Simulation summary

At the vdW-DF-C09 level, RuCo₂Ni₂Si₁₀ in R3m, rhombohedral (-3.6% biaxial strain in the (0001) plane) shows an average DOS within approximately ±0.4 eV of the Fermi level of 0.259 states/eV per atom. According to r2SCAN+D3(BJ), C7H12Cl6N6O6 in C2 (at 2 GPa) (remark: without LO-TO splitting) has a highest Γ-point phonon frequency of 3754 1/cm. At the HISS level, RuRh2Al3 in P-3m1 (on the lattice of RuNi2Al3) shows an average DOS within approximately ±0.2 eV of the Fermi level of 0.141 states/eV per atom. At the N12 level, Nb₂NiAl₃ in R3̄m, rhombohedral shows a V/N of 14.4 A^3/atom.